Simulation summary

crystal & system & method & length of the newly formed As-Sb bond in the product [angstrom] \\
\hline
α-cristobalite SiO$_2$(101) with 4.9 single Si-OH groups per nm² & reaction O-As(OEt)2* + Sb(SiMe3)3 → O-As(OEt)(Sb(SiMe3)2)* + SiMe3(OEt) (ligand swap with a co-reactant; following O-H* + As(OEt)3 → O-As(OEt)2* + EtOH; the grafted As is bonded to one O of the surface), 1.63 nm² surface cell & r2SCAN+rVV10 & 2.68 \\